DFT results

P1 Te1 Ti1 (Immm)
functional: HISS+SOC
computed band-gap energy: 0.0 eV

As2 Ba3 H3 Sb1 Zn3 (R3)
functional: HSEsol
C13: 26.61 GPa
C33: 69.03 GPa
C44: 40.75 GPa
Poisson's ratio νH in the Hill approximation: 0.208
longitudinal sound speed in the polycrystalline material: 4.173 km/s
polycrystalline transverse sound velocity: 2.533 km/s

Rh2 Sb1 Y2 (Immm)
functional: r²SCAN
mean atomic volume: 21 Å³ per atom

Au3 O4 P1 (P-3m1)
functional: r²SCAN
density of states within about 0.4 eV of the Fermi energy: 0.506 states/eV per atom

Ca1 Mg2 Te3 (C2/m)
functional: LDA
computed band-gap energy: 1.0 eV

Al2 Sc1 (P6_3/mmc)
functional: PBEsol
density of states within about 0.4 eV of the Fermi energy: 0.602 states/eV per atom

Ga1 In5 P4 Sb2 (C222), +1% uniaxial strain along [010]
functional: LDA
energy relative to the unstrained structure: 0.441 meV/atom
uniaxial stress (+ tensile, − compressive): 0.522 GPa

Mo1 O6 Zn3 (R3), +1% biaxial strain in the (0001) plane
functional: PBEsol
computed min. direct gap: 1.821 eV

Ge1 Pt2 (I4/mmm)
functional: TASK
density of states within about 0.2 eV of the Fermi energy: 0.236 states/eV per atom
⟨vF⟩: 11.71 10⁵ m/s

Mo3S3Se2Te (Cm)
functional: rVV10
mean atomic volume: 21 Å³ per atom

Au2SnSSe2 (Cmc21)
functional: HSE06
computed min. direct gap: 1.926 eV

Au1 La3 Ni2 (P4/mmm)
functional: BEEF-vdW
density of states within about 0.2 eV of the Fermi energy: 1.011 states/eV per atom
GH: 16.26 GPa
Hill Young's modulus EH: 44.83 GPa
C11: 91.21 GPa
C12: 43.51 GPa
C13: 48.57 GPa

Pd1 Sb3 Zr2 (P-4m2)
functional: PBEsol
remark: without LO-TO splitting
highest-frequency Γ mode without LO–TO splitting: 197 cm⁻¹

Al2 Ga4 In1 N7 (R3m)
functional: PET-MAD-S 1.6 (machine-learned potential)
remark: without LO-TO splitting
highest-frequency Γ mode without LO–TO splitting: 725 cm⁻¹

rhombohedral potassium niobate, +0.75% uniaxial strain along [1-100]
functional: PBEsol
remark: doubtful: the cells may differ in a second way, such as a distortion that only some of them made, so their differences needn't come from the stated change
min. optical phonon freq. at Γ (imag. as negative): 176.3 cm⁻¹
ε∞ (isotropic average): 5.506
observed: unstrained KNbO3 (Amm2): electronic permittivity = 4.5 (single crystal, at 1060 nm, square of refractive index at 1.06 um)

C1 Ti1 W1 (P31m)
functional: HSE06
computed band-gap energy: 0.0 eV

Hg2Ga2O5 (R3m)
functional: PBEsol
GH: 21.68 GPa
Hill Young's modulus EH: 61.88 GPa
C11: 160.1 GPa
C12: 131.6 GPa
C13: 105.5 GPa
C33: 287.9 GPa

Cr1 Ni5 (P4/mmm)
functional: MACE-MPA-0 (machine-learned potential)
remark: without LO-TO splitting
highest-frequency Γ mode without LO–TO splitting: 267 cm⁻¹

Ni2 Pt2 W1 (C2/m)
functional: PBEsol+SOC
computed band-gap energy: 0.0 eV

Au1 Cu1 Ge2 La2 Zn4 (Amm2)
functional: PBEsol
mean atomic volume: 19 Å³ per atom

Bi2 O2 S3 Sr2 (C2/m)
functional: PBEsol
hole eff. mass (directional harmonic avg.): 0.514 m₀
GH: 25.17 GPa
Hill Young's modulus EH: 64.67 GPa
Poisson's ratio νH in the Hill approximation: 0.285
longitudinal sound speed in the polycrystalline material: 3.730 km/s

rock-salt NaF (Fm-3m), +3% biaxial strain in the (111) plane
functional: HSEsol
computed band-gap energy: 8.2 eV
observed: unstrained NaF (NaCl structure, Fm-3m): band gap = 11.6 eV

LuPtGe3 (I4mm)
functional: r²SCAN
ρ0 × λ (∥ c): 38.23 10⁻¹⁶ Ω m²

Mo1 Ta5 (P4/mmm)
functional: PBEsol
density of states within about 0.4 eV of the Fermi energy: 1.128 states/eV per atom
frequency of the highest optical mode at Γ in the computed cell: 218.5 cm⁻¹